DFT results

Crystal  Space group  Case  Functional  Remark  Result
RaB<sub>2</sub>SnO<sub>6</sub>  R-3, rhombohedral  Pb at the Sn position (Pb<sub>Sn</sub>), 1 out of 7  hybrid DFT (HSE06)  -  unit-cell parameter a 5.077 angstrom; lattice constant c 18.12 angstrom; average bond length at the dopant site (6 nearest neighbors) 2.140 angstrom; change in cell volume per atom 0.818 %
MgGa<sub>12</sub>(001) slab  Im-3, cubic  3.9 Å slab  DFT (r2SCAN)  -  E<sub>surf</sub> 0.6 J/m²
Ca<sub>5</sub>Ir<sub>3</sub>O<sub>12</sub>  P-62m, hexagonal  Li at the Ca position (Li<sub>Ca</sub>) (6-fold site), 1 out of 10  hybrid DFT (HSE06)  -  D(E) averaged from about 0.4 eV below to about 0.4 eV above E<sub>F</sub> 0.280 states/eV per atom
Ca<sub>2</sub>Cu<sub>4</sub>PtGe<sub>3</sub>  P-4m2, tetragonal  neutral Ge vacancy (V<sub>Ge</sub>) (4-fold site), periodic cell with 30 atoms  DFT (PBEsol)  -  D(E) averaged from about 0.4 eV below to about 0.4 eV above E<sub>F</sub> 0.409 states/eV per atom
Ca<sub>3</sub>Ni<sub>4</sub>In<sub>4</sub>(001) slab  I-43m, cubic  3.8 Å slab  DFT (r2SCAN)  -  D(E) averaged from about 0.2 eV below to about 0.2 eV above E<sub>F</sub> 0.753 states/eV per atom
Ti<sub>2</sub>MoAl<sub>3</sub>  Cmmm, orthorhombic  -  DFT (PBEsol)  -  atomic volume 15 Å³/atom
diplatinum silicide (Pt<sub>2</sub>Si)  P31m, trigonal  -  MS-B86bl  -  D(E) averaged from about 0.4 eV below to about 0.4 eV above E<sub>F</sub> 0.191 states/eV per atom
Ga<sub>6</sub>Al<sub>4</sub>P<sub>8</sub>SbAs  Pm, monoclinic  -  hybrid DFT (HSE06)  -  computed band gap 1.2 eV
RbO<sub>4</sub>Br  Pnma, orthorhombic  neutral H in an interstitial position (H<sub>i</sub>), periodic cell with 48 atoms  hybrid DFT (HSE06)  -  computed maximum bandgap in the neighbourhood of the Fermi energy 2.808 eV; computed E<sub>LUMO</sub> − E<sub>HOMO</sub> 2.808 eV; total magnetic moment per cell 1 μB; highest spin moment of any atom 0.314 μB
InAl4As3Sb2  Cm  -  DFT (r2SCAN)  -  computed band gap 1.5 eV
La<sub>2</sub>Pd<sub>3</sub>CuAl<sub>4</sub>  P-4m2, tetragonal  Ni at the Pd position (Ni<sub>Pd</sub>) (4-fold site), 1 out of 12  hybrid DFT (HSE06)  -  D(E) averaged from about 0.4 eV below to about 0.4 eV above E<sub>F</sub> 0.590 states/eV per atom
NaAg<sub>2</sub>SbBr<sub>6</sub>  R3, rhombohedral  neutral Br vacancy (V<sub>Br</sub>) (site 1 of 2), relative to the pure elements, supercell of 30 atoms  r2SCAN+D3(BJ)-ATM  -  energy of formation 2.7 eV
Ca<sub>2</sub>CoC<sub>2</sub>N<sub>2</sub>  Ibam, orthorhombic  Ga at the Co position (Ga<sub>Co</sub>), 1 out of 4  MACE-MPA-0 (machine-learned potential)  -  substitution energy 2.4 eV
Na<sub>3</sub>Sn<sub>2</sub>F<sub>6</sub>Cl  R-3c, rhombohedral  Pb at the Sn position (Pb<sub>Sn</sub>), 1 out of 4  DFT (r2SCAN)  -  substitution energy 0.0 eV
Ca<sub>2</sub>Au<sub>3</sub>Bi  P6/mmm, hexagonal  -  hybrid DFT (HSE06)  -  ΔE<sub>f</sub> -0.6 eV/atom
In<sub>5</sub>N<sub>2</sub>P<sub>2</sub>Sb(100) slab  I-4m2, tetragonal  7.8 Å slab  DFT (LDA)  -  D(E) averaged from about 0.2 eV below to about 0.2 eV above E<sub>F</sub> 0.111 states/eV per atom
HfAuIn  I4/mmm  (110) surface, 4.8 Å film  SOGGA  -  D(E) averaged from about 0.2 eV below to about 0.2 eV above E<sub>F</sub> 0.880 states/eV per atom
YTlP<sub>2</sub>Se<sub>6</sub>  P2<sub>1</sub>, monoclinic  Cl at the Se position (Cl<sub>Se</sub>) (site 6 of 6), dopant: Cl, 8.33%  hybrid DFT (HSE06)  -  computed maximum bandgap in the neighbourhood of the Fermi energy 1.654 eV; computed E<sub>LUMO</sub> − E<sub>HOMO</sub> 0.000 eV
CaIrIn<sub>2</sub>(001) slab  Cmcm, orthorhombic  8.0 Å slab  DFT (PBEsol)  -  E<sub>vac</sub> − E<sub>F</sub> 3.8 eV
MgPb<sub>2</sub>SSe<sub>2</sub>  Imm2, orthorhombic  -  rSCAN  -  computed band gap 0.8 eV
CoNi<sub>3</sub>Al<sub>2</sub>  P4mm, tetragonal  -  DFT (LDA)  -  D(E) averaged from about 0.4 eV below to about 0.4 eV above E<sub>F</sub> 1.186 states/eV per atom; highest spin moment of any atom 0.000 μB
Co5In2Ni  Cm  -  HSE12s  -  D(E) averaged from about 0.4 eV below to about 0.4 eV above E<sub>F</sub> 0.183 states/eV per atom; spin polarization near the Fermi level 14.53 %; highest spin moment of any atom 2.474 μB
Mn<sub>4</sub>GaGe  Cmcm, orthorhombic  -  hybrid DFT (HSE06)  doubtful: it includes the strain energy of another functional's geometry  ΔE<sub>f</sub> 0.0 eV/atom
Zr<sub>3</sub>Ag  Pm-3n, cubic  Pd at the Ag position (Pd<sub>Ag</sub>), dopant: Pd, 25%  MS2  -  D(E) averaged from about 0.4 eV below to about 0.4 eV above E<sub>F</sub> 1.140 states/eV per atom
InSbF<sub>6</sub>  C2/m, monoclinic  Pb at the In position (Pb<sub>In</sub>), 1 out of 4  hybrid DFT (HSE06)  doubtful: it includes the strain energy of another functional's geometry  substitution energy 2.5 eV
Ba<sub>2</sub>Sr<sub>2</sub>Pd<sub>2</sub>Au  R3m, rhombohedral  -  DFT (r2SCAN)  -  ΔE<sub>f</sub> -0.5 eV/atom
CaY<sub>2</sub>Cu  P4/mmm, tetragonal  -  PET-OMAD-S (machine-learned potential)  -  atomic volume 27 Å³/atom
Hf<sub>4</sub>SeS  P-6m2, hexagonal  Cl at the S position (Cl<sub>S</sub>), 1 out of 4  DFT (PBEsol)  -  D(E) averaged from about 0.4 eV below to about 0.4 eV above E<sub>F</sub> 0.534 states/eV per atom
rhombohedral trinickel diselenide(0001) slab  R32, rhombohedral  19.0 Å slab  DFT (r2SCAN)  -  average nearest-neighbor distance 2.349 angstrom; slab thickness between the outermost nuclei 18.04 angstrom; shortest nearest-neighbor distance 2.313 angstrom
WMo<sub>2</sub>S<sub>5</sub>Te  P3m1, trigonal  Sb at the Te position (Sb<sub>Te</sub>), 1 out of 7  r2SCAN+rVV10  -  unit-cell parameter a 3.225 angstrom; lattice constant c 19.07 angstrom; average bond length at the dopant site (3 nearest neighbors) 2.779 angstrom; change in cell volume per atom -0.283 %
Al<sub>3</sub>B<sub>2</sub>N<sub>5</sub>  R3m, rhombohedral  neutral N vacancy (V<sub>N</sub>) (site 2 of 5), periodic cell with 40 atoms  DFT (PBEsol)  doubtful  total magnetic moment per cell 0.125 μB; highest spin moment of any atom 0.010 μB
KHBr<sub>2</sub>(11-20) slab  P6<sub>3</sub>/mmc, hexagonal  10.2 Å slab  DFT (r2SCAN)  -  conduction band minimum below the vacuum level 1.6 eV